Calculated properties

compound; system; functional; remark; result
reaction Ru(C2H5)Cp(CO)2* + O* → Ru(C2H5)Cp(CO)* + CO2* on Ru(10-15) precovered with 5.9 O per nm²; 1.69 nm² cell; harmonic transition-state theory on optB88-vdW//rev-vdW-DF2; "the same calculation in rev-vdW-DF2 missed its lab check on clean surfaces' barriers; the layer rearranges into a higher form than its reference, and a lower one may exist; the barrier may be far too high, as the path may not begin at the reactant's lowest pose; the search may have missed a lower arrangement of the layer; the barrier may be too low, as DFT didn't follow the whole path; DFT didn't follow the whole path; may be too fast, as any rise to the separated fragments isn't counted"; "log10 of the forward rate constant in s⁻¹ (200 °C, per site at unit coverages) -1.1; log10 of the forward rate constant in s⁻¹ (300 °C, per site at unit coverages) 1.3; log10 of the forward rate constant in s⁻¹ (400 °C, per site at unit coverages) 3.1"
the aqueous cleavage of the Ge-H bond of GeH3-H by OH⁻ with N(CH3)4⁺; 3 further explicit waters, etchant at 1 mol/L, its parts already together, associative path; PBE0-D3(BJ)/SMD//B3LYP-D4; this method missed its lab check; "Gibbs energy of the reactant complex relative to the separated reactants (25 °C) 18.0 kJ/mol; Gibbs energy of the first intermediate relative to the separated reactants (adduct, 25 °C) 99.3 kJ/mol; Gibbs energy of the second intermediate relative to the separated reactants (with the bond broken and a new group on the center, 25 °C) 94.2 kJ/mol; Gibbs energy of the product complex relative to the separated reactants (25 °C) 16.3 kJ/mol"
SiO2 on the Si3N4 substrate; "N atom (bonded to 3 Si at 1.72 to 1.74 Å; 2.5 Å from the defect's centre; 3.2 Å into the amorphous Si3N4 from the interface) at an N dangling bond (backed by two Si) with Se in place of the N (charge 0; 5.6 Å into the amorphous Si3N4 from the interface) in a stack"; HSE06 ΔSCF; "atoms' shifts narrowly missed their lab check; one small model of the interface"; core-level N 1s binding-energy shift (relative to the same atom without the defect) -0.50 eV
amorphous indium gallium oxide with an atomic In:Ga ratio of 2:1; "O atom (bonded to 1 In and 2 Ga; 2.74 Å from the defect) at interstitial H (charge -1; as a hydroxyl; nearest metals In at 2.5 Å, Ga at 2.6 Å, In at 2.6 Å, In at 2.7 Å and In at 3.3 Å)"; LAK on r²SCAN geometries; "such values missed their lab check; a learned potential made the glass; metals trap two of the electrons, and in HSE06 such forms are almost never as stable as charge +1"; quadrupole coupling C_Q of ¹⁷O 5.25 MHz